Calculated properties

compound & space group & system & functional & remark & E$_{form}$ [eV] \\
\hline
rhombohedral Mg$_{3}$Y$_{2}$Cu & R$\bar{3}$m & V$_{\mathrm{Cu}}^{0}$ defect, 24-atom simulation cell, with respect to the elemental phases & PET-OMAD-S (machine-learned potential) & - & 0.8 \\
rhombohedral Sc$_{8}$C$_{3}$Se$_{4}$O & R$\bar{3}$m & V$_{\mathrm{Sc}}^{0}$ defect (next to 3 C), 32-atom simulation cell, with respect to the elemental phases & PET-OMat-S (machine-learned potential) & - & 4.5 \\
monoclinic Ta$_{2}$CrS$_{6}$ & C2/m & V$_{\mathrm{S}}^{0}$ defect (next to 2 Cr and 1 Ta), 36-atom simulation cell, with respect to the elemental phases & SevenNet-0 (machine-learned potential) & doubtful: it includes the strain energy of another functional's geometry & 1.8 \\
tetragonal SrPt$_{4}$Ge$_{2}$ & P4$_{2}$/mnm & V$_{\mathrm{Ge}}^{0}$ defect, 28-atom simulation cell, with respect to the elemental phases & TM & doubtful: it includes the strain energy of another functional's geometry & 2.1 \\
L13 Pt$_{3}$Cu & - & Cu$_{\mathrm{Pt}}^{0}$ defect (next to 2 Cu and 10 Pt), in the platinum-rich limit, using a cell of 32 atoms & r²SCAN+D3(BJ)-ATM & - & 0.6 \\
Ag$_{2}$HfCl$_{6}$ & - & V$_{\mathrm{Hf}}^{0}$ defect in a sheet, 36-atom simulation cell, with respect to the elemental phases & MACE-MPA-0 (machine-learned potential) & - & 9.3 \\
tetragonal Si$_{5}$C & P$\bar{4}$m2 & V$_{\mathrm{Si}}^{0}$ defect (site 3 of 6), in the carbon-rich limit, using a cell of 48 atoms & TM & doubtful: it includes the strain energy of another functional's geometry & 2.3 \\
orthorhombic Mg$_{14}$YSn & Amm2 & C$_{\mathrm{i}}^{0}$ defect, 32-atom simulation cell, with respect to the elemental phases & PET-MAD-S 1.6 (machine-learned potential) & - & 0.0 \\
cubic Hf$_{6}$Al$_{2}$N & Fm$\bar{3}$m & H$_{\mathrm{i}}^{0}$ defect, 36-atom simulation cell, with respect to the elemental phases & MACE-MPA-0 (machine-learned potential) & - & -0.3 \\
monoclinic Co$_{5}$Pt$_{7}$ & Cm & Pt$_{\mathrm{Co}}^{0}$ defect (site 3 of 5), in the platinum-rich limit, using a cell of 36 atoms & DFT (PBEsol) & - & -0.1 \\
Ag5Al4 & I4/mmm & neutral Al vacancy, 27-atom cell, Al-rich & MACE-MPA-0 (machine-learned potential) & - & 0.3 \\
orthorhombic ordered In$_{0.25}$Ga$_{0.75}$As$_{0.5}$Sb$_{0.5}$ & Pmm2 & V$_{\mathrm{Ga}}^{0}$ defect (site 1 of 2), 32-atom simulation cell, with respect to the elemental phases & PET-OMat-S (machine-learned potential) & - & 2.1 \\
hexagonal Au$_{2}$Zn$_{3}$Sn$_{2}$ & P6$_{3}$/mmc & Au$_{\mathrm{Zn}}^{0}$ defect (11-fold site), 42-atom simulation cell, with respect to the elemental phases & DFT (PBEsol) & - & -0.5 \\
triclinic Y$_{2}$PbTe$_{4}$ & P$\bar{1}$ & H$_{\mathrm{i}}^{0}$ defect, 35-atom simulation cell, with respect to the elemental phases & MACE-MPA-0+D3(BJ) (machine-learned potential) & - & 0.6 \\
tetragonal BaFeRhP$_{2}$ & I$\bar{4}$m2 & Fe$_{\mathrm{Rh}}^{0}$ defect, 25-atom simulation cell, with respect to the elemental phases & DFT (PBEsol) & - & 0.0 \\
tetragonal LaAl$_{2}$Si$_{2}$ & I4/mmm & V$_{\mathrm{La}}^{0}$ defect, 45-atom simulation cell, with respect to the elemental phases & WC & doubtful: it includes the strain energy of another functional's geometry & 3.2 \\
HfTi5N4 & P-1 & neutral N vacancy (next to 1 Hf and 5 Ti), 30-atom cell, from the pure elements & DFT (r2SCAN) & - & 4.3 \\
tetragonal HfSn$_{2}$SiO$_{8}$ & I$\bar{4}$m2 & V$_{\mathrm{Hf}}^{0}$ defect, 48-atom simulation cell, with respect to the elemental phases & vdW-DF-cx & doubtful: it includes the strain energy of another functional's geometry & 16.7 \\
NbW3S6Se2 & P3m1 & neutral W vacancy (site 3 of 3), 48-atom cell, from the pure elements & optB88-vdW & doubtful: it includes the strain energy of another functional's geometry & 4.9 \\
BaPbSn2O6 & Pmm2 & neutral Ba interstitial, 40-atom cell, from the pure elements & WC & doubtful: it includes the strain energy of another functional's geometry & 4.2 \\
tetragonal Hf$_{4}$CuSi & P4/mcc & O$_{\mathrm{i}}^{0}$ defect, 24-atom simulation cell, with respect to the elemental phases & DFT (r2SCAN) & doubtful & -4.4 \\
Ge3Sb2Se2Te4 & Cm & neutral Se-on-Sb antisite (site 2 of 2), 33-atom cell, from the pure elements & r²SCAN+rVV10 & - & 0.9 \\
monoclinic CsSc$_{3}$Cu$_{2}$Te$_{6}$ & C2/m & V$_{\mathrm{Cu}}^{0}$ defect, 36-atom simulation cell, with respect to the elemental phases & MACE-MPA-0 (machine-learned potential) & - & 0.2 \\
LaZnSi & I-4m2 & neutral La vacancy (next to 8 Si and 4 Zn), 30-atom cell, from the pure elements & SOGGA & doubtful: it includes the strain energy of another functional's geometry & 4.8 \\
Ca8Sb5Te & I-4 & neutral Sb vacancy (site 2 of 2), 28-atom cell, from the pure elements & r²SCAN+SOC & doubtful: it includes the strain energy of another functional's geometry & 1.9 \\
tetragonal Mg$_{4}$RhNi & P4/mmm & V$_{\mathrm{Ni}}^{0}$ defect, 24-atom simulation cell, with respect to the elemental phases & DFT (r2SCAN) & - & 0.8 \\
monoclinic SnHf$_{2}$MoS$_{8}$ & C2/m & V$_{\mathrm{S}}^{0}$ defect (next to 2 Hf and 1 Sn), 24-atom simulation cell, with respect to the elemental phases & PET-OMat-S (machine-learned potential) & - & 1.5 \\
SrPtAl2Si & I4mm & neutral Pt-on-Al antisite, 25-atom cell, from the pure elements & SG4 & - & -0.1 \\
orthorhombic Si$_{13}$C & Imm2 & V$_{\mathrm{Si}}^{0}$ defect (site 3 of 7), in the carbon-rich limit, using a cell of 28 atoms & MACE-MPA-0 (machine-learned potential) & - & 2.8 \\
monoclinic ordered Ba$_{2.5}$Sr$_{2.5}$Mg & C2/m & V$_{\mathrm{Mg}}^{0}$ defect, 36-atom simulation cell, with respect to the elemental phases & r²SCAN+D3(BJ) & - & 0.6 \\
tetragonal NbWGeSi$_{3}$ & P4mm & V$_{\mathrm{W}}^{0}$ defect, 24-atom simulation cell, with respect to the elemental phases & hybrid DFT (HSE06) & doubtful: it includes the strain energy of another functional's geometry & 4.0 \\
tetragonal Sr$_{2}$Pt$_{3}$AuAs$_{4}$ & P$\bar{4}$m2 & Sr$_{\mathrm{Pt}}^{0}$ defect (4-fold site), 40-atom simulation cell, with respect to the elemental phases & OFR2 & doubtful: it includes the strain energy of another functional's geometry & -0.6 \\